Formula, Symmetry, experiment, Theory, Bulk modulus [GPa]
trigonal Ge1 La1 O6 Sb1, "P312, No. 149", -, r2SCAN meta-GGA, 154
hexagonal F1 Mg2 N2 V1, "P6_3/mmc, No. 194", -, r2SCAN meta-GGA, 135
tetragonal Li1 O2 Rh1, "I4_1/amd, No. 141", -, r2SCAN meta-GGA, 159
hexagonal Er1 Ga1 O3, "P6_3cm, No. 185", -, r2SCAN meta-GGA, 184
hexagonal Mg1 Sc3 Y4, "P-6m2, No. 187", -, GGA-PBEsol, 45
K5Ni2O4F, I4/mmm, -, r2SCAN+U, 34
CoGe, P-62m, -, r2SCAN meta-GGA, 176
orthorhombic K2 Pd1 Te1, "Cmcm, No. 63", -, r2SCAN+rVV10, 25
hexagonal As1 Ni2 Sb1, "P-6m2, No. 187", -, r2SCAN meta-GGA, 135
trigonal Bi3 Te2 Tl1, "P-3m1, No. 164", -, r2SCAN+rVV10, 39
orthorhombic O8 Sn3 Ti1, "Cmmm, No. 65", -, r2SCAN meta-GGA, 214
tetragonal O5 V2, "P4/n, No. 85", O5 V2 (Pmmn): bulk modulus = 50 GPa, r2SCAN+U+rVV10, 40